Relaxed structures from a DFT study of interstitial O near the interface of amorphous HfO2 on amorphous Al2O3

They can include metastable forms and reference structures, such as a clean host or a free molecule. Learned potentials proposed many of the starting structures, and made any amorphous part.

A periodic cell (Al52Hf40O159, charge -1, net moment 1 μB), relaxed in r2SCAN:
251
Lattice="11 0 0 0 11 0 0 0 23.3476" pbc="T T T"
Al 3.321 7.184 0.01
O 0.776 4.54 0.138
Hf 0.057 6.576 0.254
Hf 1.215 9.516 0.322
Hf 4.72 2.325 0.443
O 2.445 0.182 0.524
O 9.698 3.099 0.495
O 3.772 5.476 0.515
O 7.109 7.291 0.632
Hf 8.194 1.863 0.823
Hf 4.508 10.01 0.969
Hf 8.055 8.982 1.099
O 1.758 7.625 1.157
O 10.019 8.222 1.16
O 4.427 7.848 1.323
O 8.595 10.998 1.475
O 7.486 4.996 1.559
O 1.008 1.954 1.665
Hf 5.358 5.851 1.849
O 6.294 9.855 1.834
O 4.404 1.174 2.01
O 5.071 3.785 1.952
O 10.191 5.64 1.999
Hf 0.077 3.78 2.134
O 0.861 9.878 2.328
O 7.043 1.779 2.599
O 3.422 9.941 2.649
Hf 2.343 0.736 2.753
O 1.643 4.439 3.026
Hf 2.865 8.005 3.08
Hf 10.625 8.397 3.155
O 8.402 9.056 3.185
Hf 8.427 5.262 3.293
O 3.879 6.289 3.315
Hf 7.323 10.912 3.413
O 9.526 3.463 3.477
O 6.594 6.467 3.481
Hf 5.267 2.634 3.65
O 1.123 7.222 3.684
O 3.447 1.85 4.118
O 9.368 6.959 4.158
O 7.079 3.99 4.319
O 1.233 0.848 4.429
O 8.94 0.581 4.454
O 4.49 4.227 4.613
Hf 2.587 5.141 4.613
Hf 7.416 7.928 4.739
O 6.392 9.761 4.839
Hf 8.354 2.526 5.019
O 3.144 8.522 4.972
O 10.703 9.192 4.977
O 6.424 1.544 5.086
Hf 10.714 0.142 5.47
O 1.874 3.478 5.528
Hf 5.659 5.541 5.68
O 7.672 6.068 5.819
O 5.689 7.578 5.838
O 4.164 0.223 5.963
O 9.959 5.026 6.045
O 1.238 6.01 6.024
Hf 2.608 1.592 6.092
Hf 10.428 7.122 6.053
Hf 4.543 9.235 6.113
O 10.23 2.111 6.172
O 8.566 8.529 6.248
O 3.749 5.885 6.435
O 1.346 0.003 6.811
O 8.014 3.158 6.876
Hf 0.556 4.059 6.943
O 4.272 2.796 6.979
Hf 5.552 1.185 7.199
O 0.821 8.174 7.28
O 9.8 10.633 7.377
O 7.613 0.807 7.457
Hf 8.353 5.072 7.478
Hf 7.826 9.817 7.523
O 6.177 4.936 7.55
Hf 2.438 6.911 7.641
O 5.786 10.082 7.721
O 1.551 2.394 7.784
O 9.603 6.811 7.854
O 3.617 8.64 7.908
Hf 9.283 1.81 8.089
O 1.611 5.122 8.316
Hf 0.532 9.892 8.288
O 3.699 0.658 8.424
O 10.029 3.808 8.384
Hf 4.775 3.952 8.654
O 5.759 2.249 8.992
O 4.058 5.85 9.344
O 8.242 9.165 9.294
O 10.883 0.83 9.353
Hf 2.137 1.512 9.502
O 8.251 5.484 9.521
Hf 4.219 9.977 9.534
O 1.984 10.24 9.692
O 8.457 2.387 9.775
O 3.104 3.362 9.83
O 1.878 7.157 9.755
Hf 9.304 7.305 9.84
O 10.775 8.824 9.921
O 5.716 8.469 10.089
Hf 2.095 5.149 10.274
O 5.918 10.977 10.383
Hf 9.406 3.994 10.466
O 0.561 3.923 10.647
O 5.59 3.963 10.825
Hf 4.615 7.018 10.885
O 3.623 0.933 10.971
Hf 5.472 1.865 11.031
O 10.444 6.206 11.034
O 3.478 8.749 11.144
Hf 7.239 9.618 11.078
Hf 1.427 8.604 11.186
Hf 10.418 0.51 11.332
O 1.274 1.547 11.499
O 8.264 7.834 11.461
O 8.489 0.099 11.725
O 9.921 2.46 11.9
O 3.132 5.962 11.964
O 8.288 4.53 12.101
Al 6.53 4.65 12.116
O 6.133 6.411 12.086
Al 0.564 3.168 12.252
O 0.321 9.999 12.277
O 6.848 2.085 12.528
Al 2.774 1.413 12.572
Al 10.648 6.297 12.795
O 1.117 7.363 12.849
O 4.387 2.157 12.975
Al 7.461 7.322 13.002
O 6.867 9.079 13.03
Al 8.45 1.469 13.18
O 0.252 4.705 13.224
O 5.052 0.078 13.382
O 1.94 2.943 13.365
O 2.386 10.856 13.421
O 9.016 6.45 13.638
Al 2.761 6.642 13.62
O 10.136 0.789 13.652
O 6.612 4.457 13.907
Al 5.827 1.618 14.005
Al 8.427 4.565 14.012
O 3.61 8.232 13.997
Al 0.599 10.734 14.028
Al 3.804 10.072 14.227
O 8.888 2.873 14.283
O 7.312 0.593 14.485
O 4.392 5.825 14.455
Al 6.922 9.864 14.623
Al 1.491 4.116 14.708
O 6.763 7.198 14.746
O 1.956 5.861 15.046
Al 4.962 7.496 15.005
Al 10.371 2.111 15.054
Al 5.363 4.516 15.14
O 0.955 1.178 15.183
O 10.945 9.617 15.228
O 5.328 9.453 15.375
O 5.361 2.671 15.457
O 10.961 3.757 15.58
O 8.276 9.175 15.57
O 3.507 0.095 15.698
O 8.506 5.174 15.817
Al 8.257 7.293 15.825
Al 2.426 1.462 16.025
O 2.59 3.303 15.951
O 10.027 7.072 16.225
O 9.658 1.177 16.345
Al 9.338 10.393 16.376
Al 10.325 5.207 16.494
Al 0.107 8.44 16.515
O 4.306 7.292 16.656
Al 2.393 6.296 16.797
O 5.883 4.893 16.864
Al 4.478 10.34 17.016
O 1.692 7.947 17.141
Al 5.615 2.34 17.218
Al 7.657 4.705 17.327
O 7.333 2.877 17.415
O 0.833 5.55 17.374
O 7.399 7.17 17.445
O 5.506 0.664 17.63
Al 8.567 1.645 17.599
O 10.375 9.668 17.644
O 8.064 10.967 17.643
O 2.648 1.627 17.741
Al 2.627 3.455 17.77
Al 5.646 7.599 17.769
O 3.269 5.203 17.94
O 9.692 4.456 18.013
O 5.51 9.288 18.055
O 2.987 10.129 18.101
O 4.509 3.177 18.43
Al 4.986 4.979 18.469
Al 2.18 8.708 18.658
Al 6.787 10.361 18.667
O 1.253 3.554 18.947
Al 0.248 5.043 19.029
O 7.657 5.167 19.066
Al 2.753 0.546 19.209
O 9.201 2.082 19.158
O 5.386 6.595 19.163
Al 10.738 10.396 19.224
Al 8.017 7.057 19.257
O 0.911 0.668 19.479
O 9.72 7.033 19.548
O 7.602 8.933 19.486
Al 8.872 3.89 19.593
O 0.765 9.039 19.685
O 3.118 7.943 19.906
O 1.134 6.297 19.97
O 6.756 0.465 20.152
Al 1.051 2.313 20.188
O 2.8 1.996 20.304
O 5.394 4.467 20.288
Al 4.018 3.233 20.391
O 9.516 10.806 20.407
Al 0.043 7.62 20.464
O 3.84 10.657 20.487
Al 8.321 1.312 20.55
O 10.326 4.272 20.556
Al 2.721 6.339 20.761
O 7.891 3.087 20.873
Al 5.763 6.13 20.981
O 7.29 7.037 21.011
O 3.01 4.558 21.109
Al 4.021 8.909 21.126
Al 7.268 8.783 21.198
Al 5.316 0.342 21.27
O 5.106 2.278 21.432
O 5.681 9.411 21.587
Al 6.427 3.524 21.651
O 4.348 6.995 21.704
O 0.516 2.431 21.895
O 0.11 8.151 22.187
Al 9.572 10.65 22.152
O 8.524 1.047 22.324
Al 10.407 3.896 22.344
O 6.419 5.136 22.41
O 1.96 6.379 22.41
O 8.403 9.345 22.446
O 9.46 5.582 22.717
O 3.133 8.992 22.757
Al 2.526 4.594 22.884
O 0.108 10.993 22.899
O 5.179 0.429 23.046
O 2.851 2.83 23.226
Al 1.374 1.572 23.274
O 6.654 2.754 23.304
Al 7.792 5.785 23.318

A periodic cell (Al52Hf40O159, charge -1, net moment 1 μB), relaxed in r2SCAN:
251
Lattice="11 0 0 0 11 0 0 0 23.3476" pbc="T T T"
Al 3.294 7.183 0
O 0.749 4.546 0.136
Hf 0.04 6.585 0.229
Hf 1.188 9.519 0.321
Hf 4.69 2.365 0.442
O 2.421 0.188 0.522
O 9.675 3.112 0.504
O 3.746 5.477 0.51
O 7.107 7.301 0.643
Hf 8.176 1.867 0.812
Hf 4.505 10.003 0.93
O 10.041 8.261 1.145
Hf 8.061 8.995 1.088
O 1.736 7.625 1.165
O 4.416 7.849 1.3
O 8.584 0.009 1.488
O 7.484 5.008 1.574
O 0.988 1.956 1.666
Hf 5.356 5.865 1.827
O 6.29 9.861 1.803
O 4.363 1.234 2.014
O 5.069 3.809 1.952
O 10.197 5.673 2.012
Hf 0.067 3.794 2.128
O 0.887 9.873 2.35
O 7.031 1.778 2.606
O 3.444 9.957 2.618
Hf 2.334 0.728 2.74
O 1.647 4.428 3.015
Hf 2.885 8.029 3.063
Hf 10.652 8.351 3.14
O 8.405 9.05 3.172
Hf 8.415 5.267 3.318
O 3.886 6.309 3.303
Hf 7.324 10.904 3.393
O 9.517 3.475 3.483
O 6.576 6.469 3.486
Hf 5.269 2.64 3.639
O 1.17 7.201 3.712
O 3.498 1.766 4.175
O 9.381 6.967 4.158
O 7.059 3.973 4.325
O 1.22 0.885 4.416
O 8.93 0.569 4.464
O 4.464 4.227 4.588
Hf 2.578 5.183 4.587
Hf 7.424 7.934 4.73
O 6.349 9.748 4.786
O 3.193 8.579 4.945
Hf 8.37 2.515 5.021
O 10.721 9.179 4.954
O 6.413 1.538 5.103
Hf 10.724 0.131 5.46
O 1.877 3.504 5.513
Hf 5.669 5.523 5.65
O 7.695 6.046 5.766
O 5.73 7.563 5.873
O 9.978 5.032 6.034
O 1.245 6.016 6.036
Hf 10.452 7.136 6.046
O 4.117 0.228 6.102
Hf 2.582 1.638 6.08
Hf 4.588 9.188 6.144
O 10.243 2.107 6.154
O 8.566 8.549 6.235
O 3.76 5.918 6.394
O 1.363 0.02 6.795
O 8.03 3.154 6.877
Hf 0.576 4.087 6.944
O 4.307 2.813 6.973
Hf 5.64 1.229 7.171
O 0.864 8.182 7.262
O 7.679 0.806 7.449
O 9.845 10.63 7.385
O 6.201 4.945 7.521
Hf 8.373 5.074 7.461
Hf 2.466 6.911 7.645
Hf 7.878 9.814 7.558
O 5.847 10.098 7.694
O 1.566 2.403 7.784
O 9.617 6.825 7.832
O 3.675 8.619 7.918
Hf 9.338 1.81 8.091
O 1.669 5.112 8.308
Hf 0.576 9.886 8.288
O 3.804 0.656 8.359
O 10.056 3.813 8.372
Hf 4.828 3.954 8.661
O 5.819 2.236 8.955
O 4.113 5.841 9.349
O 8.295 9.145 9.317
O 10.941 0.839 9.365
Hf 2.121 1.527 9.516
O 8.284 5.473 9.498
Hf 4.306 9.956 9.588
O 2.051 10.255 9.631
O 1.929 7.146 9.744
O 8.525 2.36 9.789
O 3.16 3.341 9.82
Hf 9.341 7.28 9.838
O 10.835 8.781 9.898
O 5.763 8.457 10.088
Hf 2.152 5.149 10.274
O 6.004 10.954 10.397
Hf 9.461 3.996 10.477
O 0.639 3.899 10.619
O 3.713 0.851 10.809
O 5.683 3.961 10.759
Hf 4.668 7.001 10.899
Hf 5.554 1.872 11.016
O 10.465 6.134 11.009
O 3.527 8.744 11.137
Hf 7.303 9.583 11.122
Hf 1.472 8.609 11.181
Hf 10.437 0.554 11.358
O 1.381 1.57 11.478
O 8.326 7.791 11.468
O 8.543 0.062 11.747
O 10.025 2.483 11.895
O 3.188 5.946 11.959
O 8.312 4.482 12.082
Al 6.565 4.633 12.102
O 6.183 6.39 12.082
O 0.42 10.047 12.21
Al 0.649 3.18 12.252
O 6.898 2.007 12.516
Al 2.856 1.454 12.572
O 4.453 2.195 12.807
Al 10.688 6.273 12.773
O 1.157 7.339 12.777
Al 7.517 7.283 13.032
O 6.936 9.01 13.042
O 0.356 4.71 13.201
Al 8.451 1.407 13.269
O 1.964 2.899 13.417
O 2.479 10.905 13.394
O 9.064 6.371 13.607
Al 2.798 6.627 13.626
O 5.244 10.872 13.643
O 10.18 0.756 13.651
Al 5.774 1.564 13.948
O 6.624 4.411 13.886
Al 8.44 4.542 14.022
O 3.651 8.214 13.994
Al 0.687 10.707 14.008
O 8.941 2.86 14.252
Al 3.819 10.047 14.256
O 4.405 5.809 14.447
Al 6.696 9.979 14.534
O 7.381 0.642 14.566
Al 1.499 4.116 14.724
O 6.782 7.134 14.759
O 1.969 5.862 15.048
O 0.292 9.365 14.999
Al 10.39 2.088 15.068
Al 5.36 4.481 15.109
Al 4.971 7.469 15.055
O 0.94 1.12 15.233
O 5.314 2.636 15.426
O 8.177 9.254 15.55
O 10.957 3.756 15.573
O 5.329 9.303 15.584
O 3.481 0.046 15.729
O 8.495 5.103 15.828
Al 8.178 7.431 15.893
Al 2.42 1.432 16.043
O 2.576 3.282 15.968
O 9.934 7.107 16.252
O 9.586 1.202 16.358
Al 0.097 8.457 16.423
Al 10.275 5.212 16.489
Al 9.067 10.474 16.453
O 4.224 7.226 16.688
O 5.841 4.886 16.842
Al 2.38 6.304 16.808
Al 4.427 10.286 17.053
Al 5.561 2.308 17.199
O 1.633 7.926 17.167
Al 7.603 4.689 17.307
O 7.265 2.88 17.429
O 0.798 5.544 17.352
O 7.303 7.248 17.47
O 10.33 9.751 17.494
O 5.456 0.633 17.646
Al 8.541 1.718 17.631
O 7.985 0.048 17.753
O 2.638 1.621 17.756
Al 2.596 3.446 17.775
Al 5.543 7.631 17.8
O 9.676 4.458 18.032
O 3.219 5.185 17.976
O 2.912 10.127 18.122
O 5.38 9.287 18.226
O 4.489 3.169 18.435
Al 4.951 4.974 18.455
Al 2.102 8.706 18.657
Al 6.679 10.398 18.725
O 1.218 3.543 18.946
Al 0.228 5.034 19.007
O 7.612 5.191 19.036
Al 10.673 10.423 19.138
Al 2.709 0.544 19.218
O 9.178 2.13 19.184
O 5.321 6.587 19.174
Al 7.942 7.09 19.256
O 0.864 0.672 19.467
O 7.55 8.978 19.513
Al 8.841 3.94 19.608
O 9.636 7.061 19.563
O 0.654 9.049 19.623
O 3.036 7.969 19.93
O 1.075 6.309 19.959
O 6.702 0.506 20.197
Al 1.007 2.309 20.187
O 2.759 1.998 20.317
O 5.369 4.466 20.3
Al 3.978 3.241 20.386
Al 10.978 7.634 20.441
O 9.478 10.831 20.365
O 3.804 10.672 20.508
Al 8.286 1.341 20.555
O 10.302 4.295 20.568
Al 2.666 6.349 20.746
O 7.863 3.123 20.89
Al 5.709 6.135 20.982
O 7.226 7.053 21.011
O 2.971 4.571 21.1
Al 3.982 8.921 21.123
Al 7.218 8.797 21.216
Al 5.265 0.376 21.296
O 5.055 2.304 21.459
O 5.633 9.425 21.645
Al 6.388 3.546 21.656
O 4.303 7.008 21.7
O 0.478 2.432 21.897
Al 9.565 10.654 22.105
O 0.091 8.159 22.168
O 8.522 1.055 22.32
Al 10.379 3.9 22.343
O 6.373 5.156 22.436
O 1.925 6.382 22.408
O 8.389 9.359 22.435
O 9.433 5.592 22.724
O 3.094 8.996 22.76
Al 2.496 4.601 22.875
O 0.086 10.991 22.887
O 5.161 0.467 23.067
O 2.815 2.841 23.225
Al 1.351 1.579 23.27
O 6.638 2.767 23.306
Al 7.77 5.79 23.325

A periodic cell (Al52Hf40O159), relaxed in r2SCAN:
251
Lattice="11 0 0 0 11 0 0 0 23.3476" pbc="T T T"
O 0.784 4.524 0.136
Hf 0.075 6.562 0.238
Hf 1.222 9.505 0.318
Hf 4.719 2.319 0.437
O 2.449 0.174 0.518
O 9.701 3.09 0.494
O 3.783 5.459 0.509
O 7.139 7.268 0.632
Hf 8.196 1.859 0.808
Hf 4.532 9.999 0.942
O 1.776 7.613 1.146
O 10.066 8.23 1.144
Hf 8.084 8.956 1.078
O 4.446 7.835 1.306
O 8.613 10.996 1.474
O 7.505 4.976 1.567
O 1.013 1.942 1.661
Hf 5.378 5.836 1.833
O 6.328 9.84 1.783
O 4.418 1.177 2.006
O 5.086 3.777 1.953
O 10.212 5.647 2.004
Hf 0.088 3.771 2.134
O 0.905 9.855 2.338
O 7.072 1.777 2.618
O 3.462 9.942 2.628
Hf 2.358 0.723 2.739
O 1.663 4.411 3.02
Hf 2.906 8.006 3.042
Hf 10.675 8.338 3.138
O 8.441 9.039 3.161
Hf 8.443 5.26 3.307
O 3.917 6.29 3.311
Hf 7.377 10.897 3.357
O 9.546 3.471 3.501
O 6.609 6.463 3.475
Hf 5.281 2.636 3.654
O 1.191 7.177 3.667
O 3.47 1.83 4.125
O 9.407 6.959 4.167
O 7.091 3.984 4.328
O 1.245 0.862 4.419
O 8.948 0.567 4.482
O 4.492 4.224 4.608
Hf 2.586 5.178 4.587
Hf 7.44 7.936 4.717
O 6.349 9.758 4.722
O 3.179 8.552 4.933
Hf 8.37 2.519 5.033
O 10.753 9.165 4.957
O 6.428 1.573 5.148
Hf 10.748 0.113 5.459
O 1.889 3.519 5.546
Hf 5.68 5.558 5.634
O 7.709 6.072 5.776
O 5.725 7.591 5.831
O 1.259 6.048 6.011
Hf 4.606 9.278 6.01
O 4.161 0.265 6.059
Hf 2.607 1.628 6.069
O 9.994 5.063 6.093
Hf 10.452 7.166 6.073
O 10.271 2.103 6.17
O 8.565 8.593 6.216
O 3.767 5.904 6.416
O 1.395 0.018 6.806
O 8.059 3.159 6.901
O 4.309 2.809 7.013
Hf 0.587 4.104 6.969
Hf 5.617 1.231 7.187
O 0.855 8.206 7.28
O 9.866 10.629 7.379
O 7.686 0.814 7.502
O 6.215 4.979 7.508
Hf 8.37 5.098 7.473
Hf 2.476 6.952 7.608
Hf 7.888 9.83 7.567
O 5.847 10.095 7.679
O 1.576 2.416 7.809
O 3.663 8.675 7.823
O 9.559 6.891 7.857
Hf 9.381 1.801 8.067
O 1.531 5.264 8.336
Hf 0.604 9.933 8.322
O 10.026 3.816 8.405
O 3.839 0.742 8.625
Hf 4.844 4.001 8.644
O 5.945 2.329 8.967
O 10.966 0.813 9.334
O 4.117 5.881 9.321
O 8.339 9.258 9.366
Hf 4.265 9.888 9.406
O 8.284 5.482 9.524
Hf 2.204 1.609 9.553
O 3.128 3.48 9.695
O 2.089 10.31 9.717
O 2.083 7.268 9.832
Hf 9.347 7.34 9.852
O 10.909 8.71 9.881
O 8.794 2.182 9.958
O 5.782 8.435 10.023
Hf 2.157 5.234 10.251
O 5.834 10.935 10.408
Hf 9.496 4.068 10.497
O 0.661 3.931 10.581
O 5.573 3.961 10.849
Hf 5.574 1.869 10.926
Hf 4.58 7.082 10.877
O 10.411 6.12 11.029
Hf 7.224 9.62 11.09
O 3.677 1.429 11.223
O 3.584 8.864 11.177
Hf 10.197 0.819 11.256
Hf 1.478 8.817 11.257
O 1.216 1.541 11.513
O 8.307 7.876 11.495
O 8.283 0.236 11.792
O 3.163 5.959 11.983
O 10.058 2.676 12.059
O 8.231 4.476 12.077
Al 6.49 4.713 12.115
O 6.121 6.465 12.072
O 0.061 10.129 12.095
Al 0.717 3.276 12.218
Al 2.594 1.344 12.659
O 6.565 2.072 12.703
Al 10.668 6.335 12.778
O 1.098 7.456 12.813
Al 7.457 7.334 13
O 6.803 9.101 13.032
O 0.439 4.807 13.172
O 2.219 10.584 13.24
Al 8.221 1.35 13.33
O 2.105 3.029 13.294
O 4.763 0.167 13.467
O 9.015 6.404 13.602
Al 2.726 6.607 13.608
O 9.912 0.75 13.682
O 4.02 1.455 13.775
O 6.58 4.531 13.901
Al 0.406 10.681 13.873
Al 8.379 4.547 13.999
O 3.562 8.162 13.996
Al 5.771 1.592 14.243
Al 3.607 9.94 14.248
O 8.71 2.823 14.32
O 4.38 5.816 14.494
O 7.157 0.501 14.6
Al 1.502 4.125 14.681
Al 6.86 9.736 14.694
O 6.753 7.248 14.753
O 0.946 1.213 14.895
Al 10.292 2.109 14.958
Al 4.92 7.481 15.029
O 1.947 5.863 15.056
Al 5.401 4.58 15.195
O 10.888 9.625 15.195
O 10.891 3.774 15.441
O 5.237 9.409 15.37
O 5.38 2.766 15.531
O 8.264 9.155 15.605
O 3.254 10.873 15.722
O 8.466 5.185 15.809
O 2.505 3.243 15.931
Al 8.244 7.271 15.857
Al 2.332 1.389 15.964
O 10.021 7.062 16.198
O 9.72 1.193 16.348
Al 9.342 10.402 16.36
Al 10.301 5.191 16.455
Al 0.093 8.44 16.49
O 4.282 7.284 16.686
Al 2.368 6.277 16.8
O 5.901 4.926 16.913
Al 4.407 10.277 17.006
O 1.664 7.929 17.137
Al 5.612 2.338 17.272
O 0.801 5.513 17.347
Al 7.677 4.698 17.362
O 5.439 0.645 17.5
O 7.33 2.866 17.455
O 7.393 7.16 17.467
Al 8.605 1.662 17.597
O 10.376 9.669 17.624
O 8.065 10.991 17.618
O 2.594 1.569 17.689
Al 2.591 3.401 17.745
Al 5.634 7.582 17.79
O 3.246 5.156 17.905
O 9.647 4.421 17.968
O 5.517 9.282 18.044
O 2.977 10.086 18.148
O 4.479 3.151 18.438
Al 4.954 4.969 18.478
Al 6.813 10.33 18.647
Al 2.151 8.672 18.667
O 1.216 3.527 18.917
Al 0.232 5.035 19.014
O 7.667 5.164 19.1
Al 2.73 0.524 19.204
O 9.227 2.071 19.167
O 5.354 6.581 19.178
Al 10.725 10.377 19.218
Al 8.03 7.038 19.267
O 0.896 0.645 19.484
O 9.739 6.979 19.522
O 7.63 8.924 19.478
Al 8.868 3.873 19.601
O 0.737 9.015 19.68
O 1.147 6.278 19.945
O 3.105 7.931 19.917
O 6.742 0.464 20.106
Al 1.026 2.298 20.174
O 2.782 1.991 20.27
O 5.389 4.451 20.283
Al 4.005 3.217 20.386
O 9.501 10.791 20.396
Al 8.314 1.295 20.537
O 10.327 4.263 20.544
Al 0.044 7.588 20.456
O 3.83 10.658 20.495
Al 2.725 6.325 20.758
O 7.882 3.064 20.864
Al 5.767 6.119 20.979
O 7.289 7.037 21.003
O 3.006 4.544 21.101
Al 4.017 8.908 21.119
Al 7.271 8.779 21.188
Al 5.313 0.339 21.254
O 5.099 2.265 21.42
Al 6.421 3.512 21.64
O 5.684 9.41 21.571
O 4.354 6.984 21.705
O 0.511 2.418 21.888
Al 9.577 10.643 22.14
O 0.114 8.121 22.172
O 8.516 1.031 22.314
Al 10.415 3.884 22.339
O 6.432 5.125 22.404
O 1.966 6.362 22.405
O 8.414 9.332 22.433
O 9.474 5.563 22.712
O 3.14 8.983 22.753
Al 2.532 4.579 22.879
O 0.111 10.977 22.892
O 5.189 0.429 23.034
O 2.852 2.816 23.215
Al 1.376 1.561 23.267
O 6.653 2.748 23.297
Al 7.81 5.756 23.321
Al 3.336 7.169 23.344
